Computed values

Calculations on orthorhombic Ba2Mg6Si2Ge (Imm2, #44) with PET-OMat-S (machine-learned potential) yield a V/N of 26.2 Å³ per atom.
Calculations on tetragonal SiTa (I-4m2, #119) with DFT-PBEsol yield a V/N of 16.5 Å³ per atom.
With DFT-PBEsol, we obtain for tetragonal NbMo2O6 (P42/mnm, #136) ((100) biaxial strain, ε = +1.5%) a V/N of 11.3 Å³ per atom.
Calculations on TaNiPt (C2/m) (+1% biaxial strain in the (001) plane) with CHGNet 0.3.0 (machine-learned potential) yield a V/N of 14.9 Å³ per atom.